YCu2Zn (space group Pnma)
functional: r2SCAN
hyperbolic bandwidth: 0.00 eV
mean imaginary part of the interband dielectric function from 800 to 2500 nm: 37

La6NiGe2 (space group P-62m)
functional: r2SCAN
shortest La–Ni distance: 2.90 Å
shortest La–Ge distance: 3.21 Å

CrHfTaO6 (space group P42nm)
functional: r²SCAN+U
average Bader volume of Cr: 7.9 Å3
average Bader volume of Hf: 9.9 Å3
average Bader volume of Ta: 9.0 Å3
average Bader volume of O: 12.7 Å3

Nb2Ru3Ga (space group P4/mmm)
functional: r2SCAN
mean net atomic charge of Nb from Bader analysis: 1.22 e
mean net atomic charge of Ru from Bader analysis: -0.95 e
mean net atomic charge of Ga from Bader analysis: 0.40 e

Ni7Sn2SiP2 (space group I4/mmm)
functional: r2SCAN
CIE L*: 83
CIELAB a*: -3
b*: 4
CIELAB chroma: 5

Mg4Pt5Zn (space group P4/mmm)
functional: r2SCAN
volume: 15.2 Å³ per atom

anti-Th3P4-type Gd4Sb3
functional: r²SCAN+rVV10
remark: metallic, and in good metals electrons carry most of the heat
K/μ: 1.86
longitudinal elastic wave velocity (vl): 3.79 km s⁻¹
shear sound velocity: 2.12 km s⁻¹
mean acoustic wave velocity: 2.36 km s⁻¹
Debye temperature θD: 230 K
minimum lattice thermal conductivity: 0.48 W m⁻¹ K⁻¹

La6MgIn5 (space group Cmmm)
functional: r2SCAN
density of states at the Fermi level: 0.62 per eV per atom

TbCrB4 (space group Pbam)
functional: r2SCAN
B0: 205 GPa

KNa2TlI4 (space group P2/m)
functional: r²SCAN+rVV10
CBM effective mass: 0.58 m₀

Sr3Rh3Sn (space group Cmcm)
functional: r2SCAN
CIE L*: 77
CIELAB a*: 0.00
b*: 7
CIELAB chroma: 7

Hf2Ga3Al3 (space group Pmmm)
functional: r2SCAN
product of resistivity and electron mean free path along the least favourable axis: 10.4 ×10⁻¹⁶ Ω m²

HoCo2B2 (space group I4/mmm)
functional: r2SCAN
volume: 11.5 Å³ per atom

La2Zn4Ga3Al (space group P-4m2)
functional: r2SCAN
La 5d electron count per atom (filled states): 2.4
EF-referenced center of mass of the occupied La 5d partial DOS: -2.22 eV
La 4f electron count per atom (filled states): 0.2
EF-referenced center of mass of the occupied La 4f partial DOS: -1.58 eV
Zn 3d electron count per atom (filled states): 9.9
EF-referenced center of mass of the occupied Zn 3d partial DOS: -7.52 eV

Ba2ZnSbO6 (space group R-3m)
functional: r²SCAN + SOC
magnetocrystalline anisotropy constant: 0.0043 MJ/m³
magnetocrystalline anisotropy energy: 0.0078 meV per magnetic atom

Y3Ru2Ga4 (space group C2/m)
functional: r2SCAN
product of resistivity and electron mean free path along the least favourable axis: 36.2 ×10⁻¹⁶ Ω m²